Relaxed structures from a DFT study of Mg substituting for Al at the coincidence interface of RuAl(110) with O-terminated α-quartz SiO2(0001)

They can include metastable forms and reference structures, such as a clean host or a free molecule. Learned potentials proposed many of the starting structures, and made any amorphous part.

A periodic cell (Al65MgO72Ru66Si30), relaxed in r2SCAN with the first 38 atoms held:
234
Lattice="0 8.4365 0 -14.9137 0 0 -0.4803 -0.4658 24.4985" pbc="T T T"
Si -7.204 1.386 21.048
Si -12.244 1.448 21.085
Si -4.684 5.603 21.059
Si -9.737 5.685 21.062
Si -2.287 1.564 21.209
Si -14.626 5.866 21.15
O -5.94 1.934 21.897
O -3.353 5.96 21.913
O -13.342 0.714 22.037
O -10.944 1.733 22.004
O -10.786 4.905 22.041
O -5.75 5.009 22.131
O -13.321 6.007 22.081
O -8.534 6.11 22.073
O -8.107 0.61 22.187
O -1.005 1.626 22.215
O -3.445 1.168 22.319
O -0.766 5.387 22.341
Al -2.356 5.418 23.339
Al -5.171 1.172 23.378
Al -14.395 1.254 23.397
Ru -10.044 3.383 23.498
Ru -6.549 3.363 23.513
Al -11.093 0.989 23.643
Al -8.234 5.227 23.639
Al -11.251 5.661 23.627
Ru -9.485 7.542 23.556
Ru -12.856 7.611 23.581
Ru -3.693 7.573 23.608
Al -8.305 1.555 23.715
Ru -0.801 3.388 23.709
Al -14.129 5.356 23.68
Ru -6.838 7.683 23.672
Al -2.236 1.227 23.808
Ru -3.743 3.349 23.796
Al -5.337 5.646 23.759
Ru -0.823 7.485 23.801
Ru -12.723 3.238 23.884
Ru -6.247 1.722 1.103
Ru -12.249 1.819 1.052
Ru -3.245 5.913 1.108
Ru -9.248 5.961 1.138
Ru -0.347 6.013 1.142
Ru -9.267 1.731 1.181
Ru -0.247 1.705 1.195
Ru -3.342 1.766 1.181
Al -7.774 3.845 1.161
Al -4.849 3.872 1.244
Ru -12.22 5.93 1.178
Ru -6.307 5.968 1.177
Al -10.744 8.052 1.158
Al -4.765 8.059 1.195
Al -1.743 3.823 1.292
Al -13.819 3.899 1.322
Al -10.64 3.878 1.313
Al -13.651 8.063 1.257
Al -7.783 8.071 1.255
Al -1.867 8.109 1.272
Al -13.696 1.733 3.316
Al -10.762 1.746 3.308
Al -7.743 1.725 3.285
Al -4.824 1.749 3.301
Al -1.796 1.734 3.292
Ru -12.236 3.848 3.341
Ru -9.226 3.831 3.344
Ru -3.299 3.84 3.305
Ru -6.302 3.863 3.288
Al -10.726 5.946 3.314
Al -13.731 5.962 3.312
Al -7.798 5.972 3.305
Al -4.761 5.951 3.265
Al -1.809 5.961 3.303
Ru -12.211 8.058 3.309
Ru -9.27 8.073 3.305
Ru -6.27 8.058 3.316
Ru -3.316 8.073 3.301
Ru -0.299 8.063 3.294
Ru -0.308 3.846 3.371
Ru -6.281 1.744 5.423
Ru -3.304 1.747 5.386
Ru -0.294 1.74 5.417
Al -10.777 3.84 5.426
Al -1.832 3.849 5.425
Al -7.726 3.853 5.43
Al -4.801 3.858 5.38
Ru -6.271 5.969 5.39
Ru -3.291 5.968 5.394
Ru -0.323 5.956 5.422
Al -13.762 8.054 5.388
Al -10.706 8.065 5.411
Al -7.8 8.072 5.416
Al -4.774 8.077 5.417
Al -1.796 8.08 5.365
Ru -12.246 1.704 5.458
Ru -9.255 1.759 5.45
Al -13.685 3.85 5.456
Ru -9.258 5.933 5.459
Ru -12.228 5.968 5.459
Al -10.784 1.728 7.523
Al -7.752 1.717 7.531
Al -4.752 1.755 7.524
Al -1.822 1.77 7.453
Ru -0.314 3.844 7.5
Ru -3.362 3.874 7.499
Al -13.769 5.919 7.484
Al -10.743 5.936 7.55
Al -7.736 5.996 7.478
Al -4.769 5.993 7.456
Al -1.815 5.964 7.544
Ru -12.278 8.041 7.541
Ru -6.28 8.095 7.496
Ru -3.217 8.084 7.483
Al -13.732 1.77 7.551
Ru -9.222 3.838 7.588
Ru -6.299 3.846 7.587
Ru -0.291 8.08 7.557
Ru -12.158 3.827 7.704
Ru -9.346 8.067 7.655
Al -1.86 3.971 9.438
Al -4.711 8.212 9.417
Ru -9.31 1.669 9.606
Al -13.948 3.837 9.629
Ru -12.347 5.851 9.631
Ru -6.226 5.966 9.588
Ru -9.164 6.05 9.618
Ru -13.676 8.042 9.63
Al -7.547 8.112 9.65
Ru -0.393 1.721 9.657
Ru -6.22 1.803 9.71
Al -4.75 3.849 9.686
Ru -7.845 3.905 9.69
Ru -0.31 5.977 9.699
Al -1.813 8.026 9.675
Ru -3.147 1.799 9.757
Ru -10.408 3.884 9.845
Ru -3.406 6.036 9.751
Ru -11.079 8.067 9.757
Ru -12.295 1.785 9.856
Ru -9.271 7.929 11.426
Al -7.802 1.887 11.516
Ru -12.204 3.579 11.471
Al -10.818 5.944 11.602
Al -4.887 6.745 11.595
Al -4.66 1.579 11.712
Al -1.511 2.593 11.715
Al -2.006 5.656 11.698
Al -7.589 5.96 11.749
Al -14.095 1.135 11.776
Al -10.484 1.823 11.998
Mg -13.608 6.333 12.139
O -2.286 3.999 12.642
O -4.645 -0.029 12.655
O -7.633 4.597 12.823
O -8.907 2.419 12.893
O -13.422 4.483 12.905
O -6.284 6.707 12.877
O -14.471 8.151 12.853
O -14.986 2.374 12.959
O -11.772 6.566 13.024
O -10.392 0.389 13.099
O -4.548 2.664 13.078
O -1.688 6.632 13.087
Si -3.475 3.616 13.754
Si -8.395 3.662 13.831
Si -0.796 7.706 13.844
Si -5.709 7.91 13.815
Si -14.077 3.409 13.898
Si -11.121 7.691 13.99
O -6.796 0.556 14.304
O -4.172 4.959 14.324
O -1.732 0.488 14.377
O -9.631 4.41 14.572
O -12.989 2.532 14.74
O -12.273 -0.009 14.851
O -14.967 4.298 14.917
O -2.713 2.874 14.972
O -7.42 3.027 14.965
O -10.062 6.993 15.003
O -15.002 6.99 15.116
O -4.973 7.304 15.114
Si -2.115 1.511 15.575
Si -7.073 1.575 15.565
Si -4.458 5.858 15.641
Si -12.341 1.376 15.675
Si -9.616 5.6 15.681
Si -14.638 5.598 15.827
O -10.847 1.751 16.18
O -13.072 5.645 16.212
O -8.112 5.773 16.243
O -5.724 1.687 16.432
O -0.773 1.867 16.388
O -3.066 6.056 16.428
O -8.306 1.041 16.463
O -3.197 0.886 16.597
O -5.57 5.209 16.625
O -10.599 5.185 16.893
O -13.254 1.12 16.978
O -0.588 5.443 17.175
Si -9.7 1.319 17.25
Si -4.563 1.15 17.414
Si -7.01 5.382 17.361
Si -12.086 5.422 17.47
Si -14.725 1.366 17.574
Si -2.125 5.542 17.63
O -10.097 -0.043 18.038
O -4.986 -0.246 18.088
O -7.414 4.018 18.132
O -2.598 4.083 18.109
O -0.396 -0.004 18.188
O -9.544 2.527 18.312
O -12.584 4.123 18.289
O -12.093 6.712 18.444
O -6.969 6.566 18.46
O -4.354 2.229 18.602
O -14.652 2.498 18.722
O -2.191 6.591 18.858
Si -3.534 3.446 19.25
Si -8.555 3.481 19.162
Si -6.018 7.634 19.198
Si -11.092 7.768 19.159
Si -13.632 3.562 19.381
Si -1.241 7.778 19.39
O -6.89 0.402 19.808
O -11.96 0.533 19.79
O -4.522 4.566 19.831
O -9.337 4.726 19.818
O -14.519 4.761 19.996
O -2.191 0.439 20.078
O -7.934 2.656 20.388
O -10.304 7.032 20.358
O -5.21 6.981 20.416
O -2.605 2.959 20.49
O -15.126 7.245 20.51
O -12.831 2.866 20.584

A periodic cell (Al65MgO72Ru66Si30), relaxed in r2SCAN with the first 38 atoms held:
234
Lattice="0 8.4365 0 -14.9137 0 0 -0.4803 -0.4658 24.4985" pbc="T T T"
Si -7.204 1.386 21.048
Si -12.244 1.448 21.085
Si -4.684 5.603 21.059
Si -9.737 5.685 21.062
Si -2.287 1.564 21.209
Si -14.626 5.866 21.15
O -5.94 1.934 21.897
O -3.353 5.96 21.913
O -13.342 0.714 22.037
O -10.944 1.733 22.004
O -10.786 4.905 22.041
O -5.75 5.009 22.131
O -13.321 6.007 22.081
O -8.534 6.11 22.073
O -8.107 0.61 22.187
O -1.005 1.626 22.215
O -3.445 1.168 22.319
O -0.766 5.387 22.341
Al -2.356 5.418 23.339
Al -5.171 1.172 23.378
Al -14.395 1.254 23.397
Ru -10.044 3.383 23.498
Ru -6.549 3.363 23.513
Al -11.093 0.989 23.643
Al -8.234 5.227 23.639
Al -11.251 5.661 23.627
Ru -9.485 7.542 23.556
Ru -12.856 7.611 23.581
Ru -3.693 7.573 23.608
Al -8.305 1.555 23.715
Ru -0.801 3.388 23.709
Al -14.129 5.356 23.68
Ru -6.838 7.683 23.672
Al -2.236 1.227 23.808
Ru -3.743 3.349 23.796
Al -5.337 5.646 23.759
Ru -0.823 7.485 23.801
Ru -12.723 3.238 23.884
Ru -6.244 1.726 1.102
Ru -12.249 1.824 1.053
Ru -3.241 5.919 1.11
Ru -9.246 5.967 1.138
Ru -0.345 6.018 1.144
Ru -9.267 1.735 1.181
Ru -0.245 1.71 1.197
Ru -3.339 1.769 1.183
Al -7.773 3.848 1.161
Al -4.844 3.877 1.241
Ru -12.22 5.936 1.179
Ru -6.305 5.973 1.178
Al -10.743 8.057 1.159
Al -4.761 8.063 1.196
Al -1.74 3.828 1.29
Al -13.82 3.905 1.321
Al -10.641 3.885 1.312
Al -13.65 8.069 1.26
Al -7.782 8.077 1.255
Al -1.865 8.115 1.274
Al -13.692 1.743 3.323
Al -7.738 1.737 3.286
Al -1.793 1.743 3.296
Al -10.762 1.757 3.311
Al -4.817 1.758 3.303
Ru -9.227 3.842 3.338
Ru -12.238 3.86 3.338
Ru -6.293 3.873 3.28
Ru -3.29 3.85 3.304
Al -13.73 5.973 3.317
Al -10.727 5.958 3.316
Al -7.796 5.981 3.306
Al -4.752 5.961 3.266
Al -1.802 5.971 3.31
Ru -12.209 8.07 3.311
Ru -9.266 8.085 3.306
Ru -6.264 8.067 3.316
Ru -3.31 8.083 3.306
Ru -0.297 8.075 3.299
Ru -0.305 3.856 3.373
Ru -6.273 1.759 5.425
Ru -3.295 1.759 5.394
Ru -0.293 1.758 5.424
Al -10.791 3.857 5.41
Al -7.715 3.87 5.401
Al -4.78 3.872 5.367
Al -1.824 3.866 5.433
Ru -6.259 5.984 5.385
Ru -3.282 5.984 5.404
Ru -0.316 5.97 5.435
Al -13.762 8.073 5.391
Al -10.699 8.082 5.412
Al -7.792 8.089 5.415
Al -4.768 8.093 5.423
Al -1.789 8.092 5.377
Ru -12.238 1.719 5.47
Ru -9.251 1.774 5.453
Al -13.686 3.866 5.462
Ru -9.26 5.95 5.459
Ru -12.232 5.99 5.468
Al -7.747 1.738 7.535
Al -4.74 1.77 7.541
Al -1.81 1.786 7.462
Ru -9.24 3.861 7.52
Ru -6.267 3.867 7.536
Ru -3.348 3.888 7.507
Ru -0.31 3.869 7.52
Al -13.772 5.939 7.518
Al -7.725 6.024 7.454
Al -4.757 6.017 7.464
Ru -12.27 8.067 7.538
Ru -6.274 8.119 7.501
Ru -3.213 8.098 7.496
Al -13.733 1.793 7.552
Al -10.761 1.75 7.551
Al -10.76 5.964 7.559
Al -1.807 5.982 7.566
Ru -0.288 8.084 7.571
Ru -12.164 3.859 7.707
Ru -9.333 8.085 7.67
Al -4.711 8.233 9.434
Al -1.856 3.989 9.468
Al -13.953 3.838 9.645
Ru -7.838 3.994 9.552
Ru -6.236 6.004 9.582
Ru -9.162 6.102 9.608
Ru -13.649 8.111 9.614
Ru -9.252 1.706 9.661
Ru -0.407 1.73 9.652
Ru -6.235 1.844 9.72
Al -4.752 3.863 9.674
Ru -12.374 5.892 9.7
Al -1.807 8.018 9.695
Al -7.536 8.172 9.681
Ru -12.244 1.831 9.818
Ru -3.121 1.799 9.767
Ru -10.397 3.932 9.8
Ru -3.406 6.041 9.762
Ru -0.302 5.988 9.806
Ru -11.06 8.104 9.752
Ru -12.202 3.603 11.447
Al -7.724 2.515 11.547
Ru -9.255 7.812 11.455
Al -10.833 5.93 11.623
Al -4.93 6.698 11.594
Al -4.724 1.55 11.7
Al -2.03 5.649 11.744
Al -7.575 5.828 11.745
Al -1.396 2.609 11.777
Al -10.471 1.782 11.939
Mg -13.896 1.017 12.016
Al -13.642 6.248 12.011
O -4.777 -0.088 12.618
O -2.31 3.96 12.642
O -7.516 4.238 12.655
O -8.987 2.375 12.942
O -13.523 4.61 12.883
O -14.497 7.716 12.874
O -10.428 0.337 13.037
O -11.941 6.611 12.969
O -6.349 6.568 12.953
O -14.974 2.414 13.051
O -4.553 2.594 13.09
O -1.916 6.552 13.223
Si -3.488 3.563 13.757
Si -5.778 7.833 13.822
Si -14.096 3.499 13.915
Si -8.408 3.593 13.856
Si -0.883 7.555 13.886
Si -11.239 7.721 13.943
O -6.847 0.49 14.337
O -1.688 0.481 14.307
O -4.216 4.882 14.347
O -9.542 4.552 14.474
O -12.377 0.134 14.723
O -12.939 2.698 14.759
O -2.709 2.832 14.968
O -7.47 2.986 15.018
O -14.989 4.349 14.956
O -10.239 7.016 15.012
O -4.964 7.272 15.096
O -15.173 7.001 15.275
Si -2.096 1.463 15.537
Si -12.346 1.468 15.644
Si -7.08 1.522 15.591
Si -4.47 5.822 15.638
Si -9.65 5.664 15.664
Si -14.681 5.616 15.909
O -10.824 1.736 16.14
O -13.103 5.716 16.232
O -8.163 5.873 16.257
O -5.709 1.661 16.413
O -0.766 1.833 16.366
O -3.082 6.01 16.436
O -8.3 1.004 16.512
O -3.182 0.838 16.567
O -5.623 5.217 16.611
O -10.632 5.137 16.833
O -13.238 1.169 16.953
Si -9.713 1.305 17.254
O -0.592 5.384 17.266
Si -4.542 1.12 17.393
Si -7.053 5.411 17.355
Si -12.098 5.412 17.46
Si -14.719 1.361 17.56
Si -2.146 5.527 17.656
O -10.127 -0.057 18.027
O -4.99 -0.268 18.07
O -7.48 4.033 18.087
O -2.624 4.073 18.131
O -0.365 -0.017 18.184
O -9.578 2.512 18.318
O -12.613 4.104 18.252
O -6.984 6.564 18.482
O -12.07 6.673 18.466
O -4.345 2.198 18.587
O -14.667 2.488 18.715
O -2.214 6.613 18.853
Si -8.579 3.476 19.152
Si -6.015 7.632 19.198
Si -11.096 7.757 19.17
Si -3.561 3.427 19.26
Si -13.644 3.553 19.369
Si -1.236 7.781 19.38
O -6.879 0.403 19.81
O -11.97 0.518 19.794
O -4.55 4.549 19.837
O -9.357 4.72 19.816
O -14.514 4.754 20.002
O -2.174 0.456 20.063
O -7.925 2.654 20.363
O -10.286 7.042 20.364
O -5.197 6.982 20.409
O -2.629 2.959 20.504
O -15.13 7.239 20.502
O -12.823 2.86 20.56

A periodic cell (Al65MgO72Ru66Si30), relaxed in r2SCAN with the first 38 atoms held:
234
Lattice="0 8.4365 0 -14.9137 0 0 -0.4803 -0.4658 24.4985" pbc="T T T"
Si -7.204 1.386 21.048
Si -12.244 1.448 21.085
Si -4.684 5.603 21.059
Si -9.737 5.685 21.062
Si -2.287 1.564 21.209
Si -14.626 5.866 21.15
O -5.94 1.934 21.897
O -3.353 5.96 21.913
O -13.342 0.714 22.037
O -10.944 1.733 22.004
O -10.786 4.905 22.041
O -5.75 5.009 22.131
O -13.321 6.007 22.081
O -8.534 6.11 22.073
O -8.107 0.61 22.187
O -1.005 1.626 22.215
O -3.445 1.168 22.319
O -0.766 5.387 22.341
Al -2.356 5.418 23.339
Al -5.171 1.172 23.378
Al -14.395 1.254 23.397
Ru -10.044 3.383 23.498
Ru -6.549 3.363 23.513
Al -11.093 0.989 23.643
Al -8.234 5.227 23.639
Al -11.251 5.661 23.627
Ru -9.485 7.542 23.556
Ru -12.856 7.611 23.581
Ru -3.693 7.573 23.608
Al -8.305 1.555 23.715
Ru -0.801 3.388 23.709
Al -14.129 5.356 23.68
Ru -6.838 7.683 23.672
Al -2.236 1.227 23.808
Ru -3.743 3.349 23.796
Al -5.337 5.646 23.759
Ru -0.823 7.485 23.801
Ru -12.723 3.238 23.884
Ru -6.246 1.716 1.101
Ru -12.248 1.816 1.053
Ru -3.243 5.908 1.11
Ru -9.248 5.957 1.14
Ru -0.345 6.008 1.145
Ru -9.265 1.727 1.182
Ru -0.245 1.699 1.196
Ru -3.339 1.759 1.183
Al -7.772 3.842 1.164
Al -4.847 3.865 1.244
Ru -12.219 5.926 1.18
Ru -6.304 5.964 1.179
Al -10.743 8.049 1.16
Al -4.761 8.053 1.199
Al -1.741 3.818 1.292
Al -13.818 3.894 1.324
Al -10.64 3.874 1.316
Al -13.65 8.059 1.26
Al -7.783 8.065 1.257
Al -1.865 8.103 1.273
Al -13.689 1.724 3.315
Al -10.763 1.737 3.31
Al -7.739 1.716 3.286
Al -4.822 1.738 3.299
Al -1.791 1.723 3.291
Ru -12.235 3.841 3.346
Ru -9.225 3.821 3.347
Ru -3.293 3.83 3.308
Ru -6.296 3.853 3.291
Al -10.727 5.937 3.321
Al -4.756 5.941 3.269
Al -1.801 5.95 3.311
Al -13.728 5.951 3.32
Al -7.797 5.962 3.307
Ru -12.21 8.048 3.313
Ru -6.266 8.047 3.317
Ru -9.27 8.064 3.309
Ru -3.308 8.061 3.308
Ru -0.296 8.053 3.3
Ru -0.305 3.835 3.373
Ru -9.254 1.745 5.449
Ru -6.274 1.728 5.423
Ru -3.3 1.728 5.379
Ru -0.285 1.727 5.413
Al -10.778 3.828 5.432
Al -7.721 3.837 5.428
Al -4.789 3.842 5.388
Al -1.824 3.834 5.433
Ru -0.315 5.939 5.439
Ru -6.266 5.951 5.391
Ru -3.281 5.952 5.405
Al -13.761 8.038 5.399
Al -10.707 8.051 5.418
Al -7.794 8.057 5.415
Al -4.772 8.058 5.42
Al -1.782 8.059 5.382
Ru -12.246 1.691 5.465
Al -13.687 3.837 5.47
Ru -9.256 5.92 5.464
Ru -12.23 5.956 5.474
Al -1.809 1.74 7.419
Al -10.783 1.713 7.525
Al -7.749 1.698 7.525
Al -4.743 1.731 7.519
Ru -3.342 3.848 7.511
Ru -0.318 3.823 7.523
Al -13.774 5.898 7.524
Al -7.728 5.976 7.481
Al -4.762 5.965 7.456
Ru -6.281 8.072 7.499
Ru -3.219 8.053 7.484
Al -13.735 1.75 7.567
Ru -9.214 3.823 7.584
Ru -6.29 3.824 7.582
Al -10.745 5.923 7.56
Al -1.802 5.939 7.574
Ru -12.284 8.029 7.553
Ru -0.278 8.053 7.583
Ru -12.16 3.815 7.713
Ru -9.337 8.052 7.651
Al -4.712 8.181 9.413
Al -1.855 3.931 9.514
Ru -9.305 1.655 9.604
Ru -0.444 1.661 9.647
Al -13.953 3.775 9.638
Ru -6.209 5.941 9.594
Ru -9.159 6.027 9.614
Ru -3.117 1.736 9.685
Ru -6.224 1.776 9.701
Al -4.736 3.804 9.675
Ru -7.831 3.887 9.683
Ru -12.341 5.833 9.678
Ru -13.632 8.027 9.675
Ru -11.037 8.042 9.743
Al -1.805 7.952 9.695
Al -7.555 8.085 9.659
Ru -10.389 3.874 9.84
Ru -0.29 5.928 9.797
Ru -3.412 5.997 9.759
Ru -12.27 1.768 9.863
Al -7.805 1.886 11.511
Ru -12.2 3.632 11.462
Ru -9.281 7.901 11.457
Al -10.815 5.949 11.627
Al -4.891 6.741 11.605
Al -4.673 1.567 11.671
Al -7.597 5.945 11.749
Al -14.019 1.121 11.775
Al -1.987 5.658 11.756
Al -10.487 1.844 11.968
Mg -1.55 2.461 12.007
Al -13.603 6.3 11.953
O -4.657 -0.025 12.641
O -2.308 4.132 12.744
O -7.592 4.569 12.818
O -14.453 7.996 12.776
O -8.915 2.422 12.887
O -13.472 4.664 12.876
O -11.964 6.689 12.93
O -6.312 6.728 12.872
O -14.695 2.321 13.034
O -4.459 2.645 13.031
O -10.424 0.405 13.072
O -1.87 6.772 13.085
Si -8.403 3.668 13.821
Si -3.498 3.674 13.773
Si -0.831 7.724 13.801
Si -5.73 7.933 13.801
Si -13.956 3.499 13.902
Si -11.251 7.761 13.939
O -6.808 0.593 14.284
O -1.647 0.634 14.276
O -4.31 4.943 14.352
O -9.645 4.452 14.517
O -12.365 0.158 14.761
O -12.792 2.79 14.808
O -14.935 4.319 14.903
O -2.745 2.922 15.004
O -7.471 3.036 14.993
O -10.255 6.982 14.96
O -15.104 7.016 15.108
O -5.005 7.335 15.109
Si -2.109 1.553 15.55
Si -7.071 1.588 15.569
Si -9.699 5.625 15.642
Si -4.531 5.879 15.65
Si -12.305 1.5 15.667
Si -14.679 5.635 15.813
O -10.787 1.719 16.176
O -13.121 5.748 16.218
O -8.21 5.853 16.236
O -5.699 1.71 16.4
O -0.788 1.891 16.4
O -3.132 6.046 16.43
O -3.191 0.856 16.536
O -8.262 1.018 16.504
O -5.661 5.263 16.627
O -10.663 5.16 16.85
O -13.246 1.222 16.948
O -0.634 5.446 17.149
Si -9.669 1.289 17.27
Si -7.102 5.433 17.348
Si -4.547 1.14 17.377
Si -12.131 5.438 17.456
Si -14.721 1.388 17.567
Si -2.164 5.557 17.62
O -10.087 -0.075 18.042
O -5.006 -0.247 18.053
O -7.486 4.051 18.096
O -2.609 4.099 18.122
O -0.36 -0.003 18.171
O -12.642 4.128 18.249
O -9.552 2.49 18.342
O -7.029 6.599 18.466
O -12.092 6.701 18.463
O -4.32 2.208 18.574
O -14.674 2.489 18.745
O -2.2 6.625 18.832
Si -8.573 3.478 19.163
Si -6.028 7.638 19.181
Si -11.091 7.76 19.168
Si -3.54 3.438 19.251
Si -13.646 3.559 19.378
Si -1.225 7.789 19.371
O -6.878 0.411 19.808
O -11.956 0.531 19.789
O -4.537 4.545 19.842
O -9.362 4.718 19.819
O -14.526 4.756 20.003
O -2.168 0.453 20.066
O -7.913 2.669 20.381
O -10.3 7.037 20.371
O -5.206 6.969 20.384
O -2.612 2.959 20.495
O -15.123 7.239 20.494
O -12.817 2.868 20.565

A periodic cell (Al65MgO72Ru66Si30), relaxed in r2SCAN with the first 38 atoms held:
234
Lattice="0 8.4365 0 -14.9137 0 0 -0.4803 -0.4658 24.4985" pbc="T T T"
Si -7.204 1.386 21.048
Si -12.244 1.448 21.085
Si -4.684 5.603 21.059
Si -9.737 5.685 21.062
Si -2.287 1.564 21.209
Si -14.626 5.866 21.15
O -5.94 1.934 21.897
O -3.353 5.96 21.913
O -13.342 0.714 22.037
O -10.944 1.733 22.004
O -10.786 4.905 22.041
O -5.75 5.009 22.131
O -13.321 6.007 22.081
O -8.534 6.11 22.073
O -8.107 0.61 22.187
O -1.005 1.626 22.215
O -3.445 1.168 22.319
O -0.766 5.387 22.341
Al -2.356 5.418 23.339
Al -5.171 1.172 23.378
Al -14.395 1.254 23.397
Ru -10.044 3.383 23.498
Ru -6.549 3.363 23.513
Al -11.093 0.989 23.643
Al -8.234 5.227 23.639
Al -11.251 5.661 23.627
Ru -9.485 7.542 23.556
Ru -12.856 7.611 23.581
Ru -3.693 7.573 23.608
Al -8.305 1.555 23.715
Ru -0.801 3.388 23.709
Al -14.129 5.356 23.68
Ru -6.838 7.683 23.672
Al -2.236 1.227 23.808
Ru -3.743 3.349 23.796
Al -5.337 5.646 23.759
Ru -0.823 7.485 23.801
Ru -12.723 3.238 23.884
Ru -6.241 1.717 1.102
Ru -12.245 1.817 1.054
Ru -3.238 5.911 1.109
Ru -9.245 5.959 1.139
Ru -0.341 6.012 1.145
Ru -9.263 1.728 1.183
Ru -0.24 1.702 1.197
Ru -3.336 1.762 1.184
Al -7.769 3.842 1.163
Al -4.841 3.869 1.241
Ru -12.216 5.929 1.18
Ru -6.302 5.966 1.179
Al -10.739 8.051 1.161
Al -4.757 8.055 1.2
Al -1.735 3.821 1.29
Al -13.815 3.897 1.322
Al -10.636 3.876 1.313
Al -13.645 8.062 1.261
Al -7.78 8.068 1.258
Al -1.861 8.107 1.275
Al -13.681 1.729 3.326
Al -10.755 1.743 3.313
Al -7.735 1.722 3.291
Al -4.81 1.742 3.304
Al -1.783 1.728 3.296
Ru -12.23 3.845 3.34
Ru -9.22 3.827 3.341
Ru -3.282 3.836 3.302
Ru -6.287 3.856 3.282
Al -10.719 5.943 3.32
Al -4.748 5.948 3.267
Al -13.721 5.958 3.319
Al -7.789 5.966 3.307
Al -1.794 5.957 3.31
Ru -12.2 8.055 3.316
Ru -9.262 8.07 3.313
Ru -6.259 8.054 3.318
Ru -3.301 8.068 3.309
Ru -0.287 8.061 3.3
Ru -0.297 3.841 3.373
Ru -6.262 1.738 5.428
Ru -3.284 1.738 5.39
Ru -0.276 1.737 5.423
Al -10.776 3.838 5.412
Al -7.71 3.846 5.404
Al -1.815 3.844 5.43
Al -4.771 3.852 5.362
Ru -6.254 5.961 5.39
Ru -3.271 5.964 5.402
Ru -0.304 5.95 5.434
Al -13.747 8.051 5.401
Al -10.693 8.058 5.428
Al -7.784 8.069 5.419
Al -4.76 8.07 5.423
Al -1.771 8.073 5.382
Ru -12.221 1.697 5.481
Ru -9.247 1.752 5.463
Al -13.67 3.844 5.463
Ru -9.245 5.93 5.464
Ru -12.22 5.967 5.471
Al -7.741 1.706 7.528
Al -4.728 1.737 7.531
Al -1.795 1.758 7.455
Ru -9.227 3.839 7.534
Ru -6.258 3.849 7.537
Ru -0.297 3.844 7.511
Ru -3.344 3.865 7.501
Al -13.753 5.915 7.523
Al -7.723 5.995 7.476
Al -4.748 5.992 7.468
Ru -6.268 8.078 7.501
Ru -3.201 8.073 7.489
Al -10.745 1.719 7.587
Al -13.717 1.763 7.564
Al -10.737 5.945 7.558
Al -1.791 5.961 7.562
Ru -12.262 8.046 7.559
Ru -0.26 8.066 7.583
Ru -12.134 3.822 7.708
Ru -9.312 8.061 7.682
Al -4.696 8.192 9.423
Al -1.844 3.964 9.45
Al -13.928 3.823 9.622
Ru -7.792 3.882 9.557
Ru -6.226 5.945 9.6
Ru -9.153 6.015 9.629
Ru -9.219 1.645 9.688
Ru -0.371 1.713 9.666
Ru -6.2 1.803 9.667
Al -4.731 3.836 9.685
Ru -12.313 5.829 9.684
Ru -13.608 8.027 9.688
Al -1.784 8.005 9.678
Al -7.515 8.115 9.702
Ru -3.113 1.779 9.75
Ru -10.356 3.852 9.823
Ru -3.388 6.021 9.761
Ru -0.291 5.956 9.791
Ru -11.019 8.051 9.753
Ru -12.266 1.771 9.857
Ru -12.232 3.581 11.458
Ru -9.295 7.8 11.451
Al -4.925 6.691 11.596
Al -4.62 1.525 11.673
Al -1.493 2.571 11.719
Al -1.977 5.652 11.728
Al -10.834 5.866 11.658
Al -14.072 1.093 11.78
Mg -7.583 2.355 11.804
Al -7.6 5.806 11.763
Al -13.617 6.268 11.931
Al -10.469 1.806 11.979
O -4.729 -0.085 12.63
O -2.291 3.968 12.649
O -7.603 4.313 12.76
O -13.568 4.616 12.828
O -14.489 8.001 12.793
O -6.371 6.63 12.918
O -10.48 0.31 13
O -14.942 2.356 12.972
O -4.568 2.625 13.048
O -11.986 6.597 12.977
O -9.17 2.421 13.089
O -1.816 6.624 13.154
Si -3.505 3.592 13.736
Si -0.833 7.664 13.836
Si -5.788 7.876 13.802
Si -14.09 3.481 13.859
Si -8.526 3.643 13.906
Si -11.288 7.724 13.94
O -1.697 0.518 14.339
O -6.84 0.58 14.271
O -4.226 4.928 14.307
O -9.643 4.604 14.543
O -12.404 0.136 14.739
O -12.934 2.708 14.721
O -14.998 4.32 14.902
O -2.758 2.86 14.967
O -7.542 3.026 15.047
O -10.277 7.064 15.029
O -15.047 7.006 15.138
O -5.031 7.292 15.099
Si -12.366 1.483 15.63
Si -2.134 1.502 15.554
Si -7.124 1.558 15.576
Si -4.514 5.841 15.618
Si -9.688 5.728 15.71
Si -14.675 5.608 15.831
O -10.851 1.751 16.147
O -13.109 5.668 16.22
O -8.184 5.923 16.268
O -5.755 1.673 16.411
O -0.821 1.882 16.401
O -3.131 6.033 16.423
O -8.331 0.979 16.48
O -3.228 0.853 16.554
O -5.655 5.21 16.582
O -13.278 1.212 16.931
O -10.635 5.213 16.911
Si -9.734 1.292 17.242
O -0.631 5.434 17.168
Si -7.075 5.418 17.347
Si -4.583 1.138 17.387
Si -12.13 5.426 17.482
Si -14.746 1.385 17.564
Si -2.168 5.547 17.621
O -10.157 -0.074 18.007
O -5.011 -0.253 18.069
O -7.507 4.035 18.067
O -2.622 4.089 18.115
O -0.378 -0.006 18.172
O -9.577 2.487 18.32
O -12.617 4.107 18.271
O -6.977 6.548 18.493
O -12.146 6.697 18.481
O -4.361 2.221 18.571
O -14.679 2.491 18.737
O -2.212 6.617 18.832
Si -8.588 3.468 19.146
Si -3.556 3.436 19.247
Si -6.019 7.629 19.203
Si -11.122 7.753 19.163
Si -13.649 3.553 19.384
Si -1.238 7.782 19.373
O -6.889 0.393 19.816
O -11.969 0.531 19.79
O -4.543 4.555 19.834
O -9.359 4.708 19.823
O -14.525 4.756 20
O -2.176 0.449 20.068
O -10.303 7.028 20.347
O -7.915 2.654 20.355
O -5.19 6.986 20.41
O -2.626 2.953 20.486
O -15.13 7.236 20.492
O -12.83 2.864 20.577
